Computed values

Within DFT-r2SCAN, ZrBaO3 in No. 74 is found to have a highest polar longitudinal frequency of 691 cm-1. CdAg2GeTe2Se2 in No. 5 was studied in r2SCAN and r2SCAN+rVV10, where its highest polar longitudinal frequency equals 270 cm-1. Within DFT-r2SCAN, InGeO3 in No. 162 is found to have a highest polar longitudinal frequency of 761 cm-1. Tl3VSe4 in I-43m was studied in r2SCAN and r2SCAN+rVV10, where its highest polar longitudinal frequency equals 381 cm-1. Within DFT-r2SCAN, InS in No. 58 is found to have a highest polar longitudinal frequency of 322 cm-1. In2Sr3As4 in No. 58 was studied in r2SCAN and r2SCAN+rVV10, where its highest polar longitudinal frequency equals 227 cm-1. AcOCl in No. 129 was studied in DFT-r2SCAN, where its highest polar longitudinal frequency equals 512 cm-1. CaBa4S5 in No. 166 was studied in r2SCAN and r2SCAN+rVV10, where its highest polar longitudinal frequency equals 287 cm-1. BaCa4Se5 in C2/m was studied in r2SCAN and r2SCAN+rVV10, where its highest polar longitudinal frequency equals 254 cm-1. CoGeB2O6 in No. 148 was studied in r2SCAN+U and HSE06, where its highest polar longitudinal frequency equals 1421 cm-1. Within r2SCAN+U and HSE06, SnCrSr2O6 in No. 12 is found to have a highest polar longitudinal frequency of 784 cm-1. Within r2SCAN+rVV10 and HSE06, FeCsS2 in No. 71 is found to have a highest polar longitudinal frequency of 401 cm-1.